With N12, we obtain for Nb8Ni3Ru in C2/m, no. 12 a density of states within about 0.4 eV of the Fermi energy of 0.999 states/eV per atom. Calculations on ordered Sr0.5Ca0.5RuGe in P4mm, no. 99 with HSEsol yield a density of states within about 0.4 eV of the Fermi energy of 0.236 states/eV per atom. Calculations on Hf2Zr3MoN6 in P-62m with HSE yield a density of states within about 0.4 eV of the Fermi energy of 0.276 states/eV per atom. With GGA-PBEsol, we obtain for CoRh3Si8 in Pm-3m, no. 221 a density of states within about 0.4 eV of the Fermi energy of 0.317 states/eV per atom and a highest Gamma-point phonon wavenumber of the calculated cell of 388.8 cm⁻¹.